Eu6TeO12 in No. 148, 151Eu Mössbauer spectrum; r²SCAN; isomer shift against EuF3 (Eu): 1.1 mm/s
Ba4In6Bi7 in No. 229; r2SCAN+rVV10; volume: 33 Å³ per atom
TaPdCu in No. 187; r²SCAN; colour CIELAB (L*): 80; colour CIELAB (a*): -3; colour CIELAB (b*): 1; colour CIELAB (C*): 3
YCoIr2Ga4 in No. 166; r²SCAN; sizes of spin moments (with spin-orbit coupling, Co): 1.20 μB
InIBr4 in No. 15; r2SCAN + spin-orbit coupling; valence spin splitting: 0.00 meV; valence spin splitting coefficient α: 0.00 eV Å; conduction spin splitting: 0.00 meV; conduction spin splitting coefficient α: 0.00 eV Å
Tl4ThTe4 in No. 12; r2SCAN shifted to the HSE06 gap + spin-orbit coupling; theoretical onset above band gap: 0.12 eV; onset of direct absorption at 10 per μm: 2.01 eV; direct absorption at 589 nm: 17 per μm; efficiency of an ideal solar cell 0.5 μm thick by direct absorption: 27.8 %
AuCu3-type YbIn3; r²SCAN; plasma frequency: 5.51 eV; rms Fermi velocity: 8.65 ×10⁵ m/s; resistivity times mean free path: 14.2 ×10⁻¹⁶ Ω m²
Zr3Mn8Si in No. 8; r²SCAN; mean Bader basin volume (Zr): 15.2 Å³; mean Bader basin volume (Mn): 15.1 Å³; mean Bader basin volume (Si): 20.0 Å³